First-principles data

## H interstitial near the interface between Al₂O₃ and In-terminated InP(001), 4.4 Å into the amorphous Al2O3 from interface 1, the upper cation-terminated (001) face of InP against Al2O3, bonded to 1 O at charge +1, bonded to 2 Al at charge -1
TASK results
remark: one site in one model; a metastable level in HSE06; the same calculation in HSE06 missed its lab check
E(0/-1) − EV, with EV of InP: 0.34 eV

## a P vacancy near the interface of HfO2 on In-terminated InP(001), 8.0 Å into the InP from interface 1, the upper cation-terminated (001) face of InP against HfO2, at a site bonded to 4 In
HISS results
remark: one site in one model; a metastable level in HSE06; the same calculation in HSE06 missed its lab check
E(0/-1) − EV, with EV of InP: 1.22 eV